First-principles data

According to DFT-PBE, GaAlN<sub>2</sub> (gallium aluminum nitride) [#156] (+1.5% biaxial strain in the (0001) plane) has an average volume per atom of 11 Å^3/atom.

At the PET-OMat-S+D3(BJ) (machine-learned potential) level, monoclinic InSe shows an average volume per atom of 25 Å^3/atom.